DFT results

rhombohedral Au4In2Sb (space group R-3m, rhombohedral), (11-20) face, film thickness 5.4 Å
functional: DFT-PBEsol
surface energy γ: 0.65 J m-2

monoclinic Ag5SnSe6 (space group C2/m, monoclinic), (010) face, film thickness 17.3 Å
functional: r²SCAN+SOC
workfunction: 5.09 eV